{"formula": "hexagonal HfNbC2", "sg": "No. 187", "xc": "r2SCAN+SOC", "formation energy [eV per atom]": -0.73}
{"formula": "tetragonal Rh4Cu", "sg": "No. 87", "xc": "LDA", "formation energy [eV per atom]": 0.06}